DFT results

Task: estimate the DFT-PBEsol result for HfZrN2O (space group I4mm).
Answer: calculated VBM–CBM gap 1.7 eV

Q: What does r2SCAN+D3(BJ) give for ordered Zr<sub>0.5</sub>Ti<sub>0.5</sub>Te<sub>2</sub> (space group P2/m) (+2.4% biaxial strain in the (100) plane)?
A: The distance from Zr to its farthest first-shell neighbor is 2.900 Å and the strain along the (100) plane normal is -1.353 %.